DFT results

[r2SCAN molecular dynamics] HCl-treated Si(111) (starting termination of one H per top Si, uptake of 2.6 HCl per nm²), recoil ejection of Cl from the surface, kick along the outward normal to the Cl atom, which has 1 Cl-Si bond to the surface and is outermost, 1.15 nm² cell at 0 K, one trajectory after a recoil of 3.997 eV, the departing fragment being the kicked atoms with any ligands that hung on them, less any that have broken away: peak force opposing the fragment's departure = 2.47 eV/Å, rise of the departing fragment at the peak restoring force = 1.52 Å
[r2SCAN molecular dynamics] rearranged form of fluorinated wurtzite ZnO(10-10), with F, recoil ejection of ZnF from the surface, kick along the outward normal to the group ZnF as a whole with ligands that it shared with its neighbours, which has 3 Zn-F, 1 Zn-O and 1 F-Zn bonds to the surface and whose Zn lies 1.34 Å below the highest atom, 1.34 nm² cell at 0 K, one trajectory after a recoil of 6.119 eV, the departing fragment being the kicked atoms with any ligands that hung on them, less any that have broken away (remark: may be off, as the trajectory didn't conserve energy well): peak force opposing the fragment's departure = 4.16 eV/Å, rise of the departing fragment at the peak restoring force = 0.46 Å
[r2SCAN molecular dynamics] bare amorphous HfO2, recoil ejection of Hf from the surface, kick along the outward normal to the Hf atom, which has 5 Hf-O bonds to the surface and lies 1.85 Å below the highest atom, 1.19 nm² cell at 0 K, one trajectory after a recoil of 19.41 eV, the departing fragment being the kicked atoms with any ligands that hung on them, less any that have broken away (remark: may be off, as the trajectory didn't conserve energy well; a learned potential made the glass): peak force opposing the fragment's departure = 7.94 eV/Å, rise of the departing fragment at the peak restoring force = 1.39 Å
[r2SCAN molecular dynamics] β-Si3N4(0001) with 6.0 F per nm² and 6.0 NH per nm², recoil ejection of SiF from the surface, SiF given 21.86 eV along the outward surface normal as one unit, bound by 3 Si-N bonds, Si 1.28 Å beneath the top atom, 1.50 nm² cell, T = 0 K, one MD run, leaving fragment counted as the kicked atoms and any ligands that stayed on them, without those that detached: peak force opposing the fragment's departure = 9.38 eV/Å, rise of the departing fragment at the peak restoring force = 1.03 Å